Au6 Ca1 Zn6 (C2/m, monoclinic), neutral Au vacancy (site 1 of 3), 26-atom cell, μi = μi(pure element) | DFT (PBEsol) | formation energy 1.08 eV
Co5 Fe3 (P4mm, tetragonal), Ga replacing Co (site 1 of 5), 1/20 substitution | r2SCAN meta-GGA | density of states within about 0.4 eV of the Fermi level 0.674 states/eV per atom | spin polarisation near the Fermi level -60.07 % | net spin moment of the cell 69.59 μB | largest spin moment on one atom 3.035 μB
C3 Mo2 Zr2 (P-1, triclinic), Cl replacing C (next to 3 Mo and 3 Zr), 1/15 substitution | PET-OMat-S (machine-learned potential) | substitution energy 2.47 eV
Zr2BiO2 (I4/mmm), (101) surface, 7.1 Å film | HSE06 hybrid DFT | electron affinity 2.32 eV
Cu2CdSiS2Se2 (Fmm2) | HISS | computed smallest direct gap 2.393 eV | hole mass (harmonic mean over directions) 0.546 m_e
SrCa2In2Ge (Cmcm), (010) surface, 5.8 Å film | HSE06 hybrid DFT | density of states within about 0.2 eV of the Fermi level 0.377 states/eV per atom
Al1 B1 Cu2 S4 (I-4, tetragonal), (100) facet, 5.1 Å thick | HSE06 hybrid DFT (remark: doubtful: the cells may differ in a second way, such as a distortion that only some of them made, so their differences needn't come from the stated change) | ionization potential 5.98 eV
Al2 Cu2 Zn1 (Pmmn, orthorhombic) | r2SCAN meta-GGA | density of states within about 0.4 eV of the Fermi level 0.249 states/eV per atom
O4 Ti1 Zr1 (C2/m, monoclinic) | DFT (PBEsol) | volume 12.9 Å³ per atom
Mg3 O4 Zn1 (P4/nmm, tetragonal) | r²SCAN+rVV10 | volume 9.3 Å³ per atom
C2 Hf4 Si1 (Cmcm, orthorhombic) | HSE06 hybrid DFT | volume 15.5 Å³ per atom
CuBiO2 (C2/m), (010) surface, 3.6 Å film | r²SCAN+D3(BJ) | ionization potential 4.85 eV
Ca1 Mg1 P2 Sr1 (Cmc21, orthorhombic) | OFR2 | volume 24.3 Å³ per atom
La3Cu2Sn2 (Immm) | BEEF-vdW | net magnetic moment 0.00 μB per atom
Al1 Ga1 S4 Sr1 (P4/nbm, tetragonal), (101) facet, 9.2 Å thick | rev-vdW-DF2 (remark: doubtful: the cell isn't fully relaxed) | computed band gap 2.22 eV
Hf2ZrNb2S10 (P3m1), V substituting for Nb (site 1 of 2), 1 in 6 | r2SCAN meta-GGA | density of states within about 0.4 eV of the Fermi level 0.226 states/eV per atom | spin polarisation near the Fermi level 8.34 % | net spin moment of the cell 1.12 μB | largest spin moment on one atom 2.026 μB
Hg1 S8 Sn2 Tl4 Zn1 (P2, monoclinic) | GLLB-SC | hole mass (harmonic mean over directions) 0.960 m_e
HfTa2Nb3N6 (P-6m2), neutral Hf-on-Ta antisite, 48-atom cell | r2SCAN meta-GGA | mean outward shift of the defect site's first shell of neighbours 0.035 Å | largest shift of a host atom 0.039 Å
Cd1 Hg1 S4 Zn2 (I-4, tetragonal), neutral Hg-on-Cd antisite, 32-atom cell, μi = μi(pure element) | DFT (PBEsol) | formation energy 0.90 eV
Bi1 Ca1 Cu1 (Pnma, orthorhombic), (010) facet, 4.6 Å thick | r2SCAN meta-GGA (remark: doubtful) | surface energy 0.78 J/m²
As1 Hf1 P1 Zr1 (P-6m2, hexagonal), S replacing P, 1/8 substitution | r2SCAN meta-GGA | substitution energy -0.12 eV
SrAg2Al2 (Cmme), Sn substituting for Al (4-fold site), 1 in 12 | mBEEF (remark: doubtful: it includes the strain energy of another functional's geometry) | substitution energy -0.31 eV
Cs2SnBrI3 (Immm), (100) surface, 14.4 Å film | DFT (PBEsol) (remark: doubtful: the k-mesh, or the interpolation on it, may be too coarse) | surface energy 0.07 J/m²
Ag1 Bi1 Pd6 (P4/mmm, tetragonal) | PET-OMat-S (machine-learned potential) | shear modulus (Hill average) 31.49 GPa | Young's modulus (Hill average) 87.54 GPa | elastic constant C11 194.8 GPa | elastic constant C12 83.34 GPa | elastic constant C13 120.3 GPa | elastic constant C33 156.5 GPa
InSb2Te4, sheet | MS0 | work function 4.63 eV
Ba4PdCuZn2 (P-6m2), Ga substituting for Zn (next to 3 Pd), 1 in 8 | r²SCAN+rVV10 | density of states within about 0.4 eV of the Fermi level 0.843 states/eV per atom
TiMn2O6 (P-31m) | HSE06 hybrid DFT (remark: not the ground state) | largest spin moment on one atom 2.706 μB
H8 Np1 Y3 (Pm-3m, cubic) | MACE-MPA-0 (machine-learned potential) (remark: not the ground state) | transverse speed of sound in a polycrystal 2.968 km/s | elastic Debye temperature 428.4 K
Ca2Al2O5 (Fmmm), Ga substituting for Al (4-fold site), 1 in 8 | optB88-vdW | computed widest gap near the Fermi level 3.409 eV | computed gap between filled and empty levels 3.409 eV
AgGaOS (P21/c) | DFT (PBEsol) (remark: without LO-TO splitting) | highest zone-center phonon frequency 762 cm⁻¹
O4 Rb2 Te1 (I4/mmm, tetragonal), neutral interstitial H atom, 35-atom supercell | r2SCAN meta-GGA | largest shift of a host atom 0.189 Å
Pd14CuBi (Amm2), neutral Cu-on-Pd antisite (site 6 of 7), 32-atom cell, from the pure elements | DFT (PBEsol) | formation energy 0.10 eV